Calculated properties

Cu6SnSi (Pmm2) was studied in r2SCAN meta-GGA, where its modulus of elasticity in shear equals 51.2 GPa, its Young's modulus E equals 137 GPa, its Poisson's coefficient ν equals 0.34, its mass per unit volume equals 8.51 g/cc, its K equals 137 GPa and its universal anisotropy equals 0.51.

Within r2SCAN meta-GGA, FeMnSi₂ (P2₁) is found to have a modulus of elasticity in shear of 118 GPa, a Young's modulus E of 294 GPa, a Poisson's coefficient ν of 0.25, a mass per unit volume of 6.11 g/cc, a K of 193 GPa and a universal anisotropy of 0.03.

Within r2SCAN+U, Bi4CoFe3O12 (P1) is found to have a modulus of elasticity in shear of 45.2 GPa, a Young's modulus E of 119 GPa, a Poisson's coefficient ν of 0.32, a mass per unit volume of 8.37 g/cc, a K of 106 GPa and a universal anisotropy of 1.9.

Within r2SCAN meta-GGA, half-Heusler PdMnTe is found to have a modulus of elasticity in shear of 17.6 GPa, a Young's modulus E of 49.5 GPa, a Poisson's coefficient ν of 0.41, a mass per unit volume of 7.61 g/cc, a K of 89.7 GPa and a universal anisotropy of 0.59.

Within r2SCAN+rVV10, MnTiTe4 (C2/m) is found to have a modulus of elasticity in shear of 16.4 GPa, a Young's modulus E of 42.2 GPa, a Poisson's coefficient ν of 0.29, a mass per unit volume of 6.28 g/cc, a K of 31.7 GPa and a universal anisotropy of 1.3.

MnCoRuSn (F-43m) was studied in r2SCAN meta-GGA, where its modulus of elasticity in shear equals 83.3 GPa, its Young's modulus E equals 214 GPa, its Poisson's coefficient ν equals 0.29, its mass per unit volume equals 9.55 g/cc, its K equals 167 GPa and its universal anisotropy equals 0.86.

CoYF₅ (C2/c) was studied in r2SCAN+U, where its modulus of elasticity in shear equals 35.0 GPa, its Young's modulus E equals 93.7 GPa, its Poisson's coefficient ν equals 0.34, its mass per unit volume equals 3.93 g/cc, its K equals 95.3 GPa and its universal anisotropy equals 4.0.

β-AlCuCl₄ was studied in r2SCAN+rVV10, where its modulus of elasticity in shear equals 9.2 GPa, its Young's modulus E equals 23.1 GPa, its Poisson's coefficient ν equals 0.26, its mass per unit volume equals 2.74 g/cc, its K equals 16.0 GPa and its universal anisotropy equals 0.50.

Within r2SCAN meta-GGA, ZrSc₄P₅ (Immm) is found to have a modulus of elasticity in shear of 76.8 GPa, a Young's modulus E of 187 GPa, a Poisson's coefficient ν of 0.22, a mass per unit volume of 3.79 g/cc, a K of 111 GPa and a universal anisotropy of 0.35.

Within r2SCAN meta-GGA, ZnZr₁₂Mg₃ (P4/mmm) is found to have a modulus of elasticity in shear of 43.1 GPa, a Young's modulus E of 110 GPa, a Poisson's coefficient ν of 0.28, a mass per unit volume of 5.82 g/cc, a K of 83.3 GPa and a universal anisotropy of 0.26.

InGaF6 (P-31c) was studied in r2SCAN meta-GGA, where its modulus of elasticity in shear equals 35.0 GPa, its Young's modulus E equals 83.5 GPa, its Poisson's coefficient ν equals 0.19, its mass per unit volume equals 4.92 g/cc, its K equals 42.8 GPa and its universal anisotropy equals 1.3.

HgCu₂O₄ (I4₁/a) was studied in r2SCAN meta-GGA, where its modulus of elasticity in shear equals 43.4 GPa, its Young's modulus E equals 118 GPa, its Poisson's coefficient ν equals 0.36, its mass per unit volume equals 8.38 g/cc, its K equals 136 GPa and its universal anisotropy equals 0.97.

Within r2SCAN meta-GGA, La2AgSi3 (Imm2) is found to have a modulus of elasticity in shear of 53.0 GPa, a Young's modulus E of 132 GPa, a Poisson's coefficient ν of 0.24, a mass per unit volume of 5.77 g/cc, a K of 84.3 GPa and a universal anisotropy of 0.34.

Within r2SCAN meta-GGA, AlGaRh₂ (Fm3̄m) is found to have a modulus of elasticity in shear of 98.2 GPa, a Young's modulus E of 256 GPa, a Poisson's coefficient ν of 0.30, a mass per unit volume of 9.41 g/cc, a K of 216 GPa and a universal anisotropy of 0.08.

WAl6Ge (Pm-3) was studied in r2SCAN meta-GGA, where its modulus of elasticity in shear equals 100 GPa, its Young's modulus E equals 237 GPa, its Poisson's coefficient ν equals 0.19, its mass per unit volume equals 5.57 g/cc, its K equals 125 GPa and its universal anisotropy equals 0.04.

V2GeN (P63/mmc) was studied in r2SCAN meta-GGA, where its modulus of elasticity in shear equals 84.2 GPa, its Young's modulus E equals 215 GPa, its Poisson's coefficient ν equals 0.28, its mass per unit volume equals 6.58 g/cc, its K equals 160 GPa and its universal anisotropy equals 0.23.